According to DFT (r2SCAN), Rh2PdInB (space group P4/mmm, no. 123) has a B quadrupolar coupling magnitude of 0.439 MHz and a highest B NQR frequency of 0.219 MHz.
According to DFT (r2SCAN), Hf3NiIr2Zn2Al (space group Amm2, no. 38) has a Zn quadrupolar coupling magnitude of 6.54 MHz, a highest Zn NQR frequency of 1.95 MHz, a V_zz(Al) of 0.62 ×10²¹ V/m², an aluminum electric field gradient (EFG) asymmetry parameter of 0.16, an Al quadrupolar coupling magnitude of 2.21 MHz and a highest Al NQR frequency of 0.659 MHz.
According to r²SCAN+U+rVV10, Ti(HPO3)2 (space group P-3, no. 147) has a H quadrupolar coupling magnitude of 0.116 MHz, a highest H NQR frequency of 0.087 MHz, a V_zz(P) of -3.53 ×10²¹ V/m², a phosphorus electric field gradient (EFG) asymmetry parameter of 0.00, a V_zz(O) of 8.94 ×10²¹ V/m² and an oxygen electric field gradient (EFG) asymmetry parameter of 0.10.
At the DFT (r2SCAN) level, HfNbMo6 (space group Amm2) shows a Nb quadrupolar coupling magnitude of 5.50 MHz and a highest Nb NQR frequency of 0.872 MHz.
At the r²SCAN+U level, HgZnCoF6 (space group P-31c) shows a Co quadrupolar coupling magnitude of 102 MHz, a highest Co NQR frequency of 21.8 MHz, a V_zz(F) of -8.00 ×10²¹ V/m² and a fluorine electric field gradient (EFG) asymmetry parameter of 0.60.
At the r²SCAN+U level, Ba3Ta2MoO9 (space group P-3m1, no. 164) shows a Mo quadrupolar coupling magnitude of 0.178 MHz and a highest Mo NQR frequency of 0.053 MHz.
At the DFT (r2SCAN) level, KNaCdO2 (space group C2/c, no. 15) shows an O quadrupolar coupling magnitude of 2.59 MHz and a highest O NQR frequency of 0.775 MHz.
According to DFT (r2SCAN), La2ScRh4Sn3 (space group P-4m2, no. 115) has a Sc quadrupolar coupling magnitude of 14.7 MHz and a highest Sc NQR frequency of 3.15 MHz.
According to DFT (r2SCAN), Ti2RuAl (space group P4/mmm) has a Ru quadrupolar coupling magnitude of 16.6 MHz, a highest Ru NQR frequency of 4.98 MHz, a V_zz(Al) of -0.18 ×10²¹ V/m², an aluminum electric field gradient (EFG) asymmetry parameter of 0.00, an Al quadrupolar coupling magnitude of 0.631 MHz and a highest Al NQR frequency of 0.189 MHz.
At the DFT (r2SCAN) level, Hf6MnGe2 (space group P-62m, no. 189) shows a Ge quadrupolar coupling magnitude of 12.7 MHz and a highest Ge NQR frequency of 2.12 MHz.
According to r²SCAN+rVV10, Ba2Pt2Al (space group R-3m, no. 166) has an Al quadrupolar coupling magnitude of 9.77 MHz and a highest Al NQR frequency of 2.93 MHz.
At the DFT (r2SCAN) level, Ba2Pd4GaAs3 (space group P-4m2, no. 115) shows a Ga quadrupolar coupling magnitude of 11.1 MHz and a highest Ga NQR frequency of 5.57 MHz.
According to r²SCAN+U, TlFeNpO6 (space group P-31c, no. 163) has an O quadrupolar coupling magnitude of 4.08 MHz and a highest O NQR frequency of 1.09 MHz.
At the r²SCAN+U level, ScVSbO6 (space group C2/c, no. 15) shows a V quadrupolar coupling magnitude of 9.26 MHz, a highest V NQR frequency of 1.98 MHz, a V_zz(Sb) of -7.32 ×10²¹ V/m², an antimony electric field gradient (EFG) asymmetry parameter of 0.71, a Sb quadrupolar coupling magnitude of 96.2 MHz and a highest Sb NQR frequency of 26.7 MHz.
At the r²SCAN+rVV10 level, KHC4O4F2 (space group Pbcm, no. 57) shows a H quadrupolar coupling magnitude of 0.028 MHz, a highest H NQR frequency of 0.026 MHz, a V_zz(F) of 28.0 ×10²¹ V/m² and a fluorine electric field gradient (EFG) asymmetry parameter of 0.19.
According to DFT (r2SCAN), HfCoZn3 (space group P21/m, no. 11) has a Co quadrupolar coupling magnitude of 44.8 MHz and a highest Co NQR frequency of 9.43 MHz.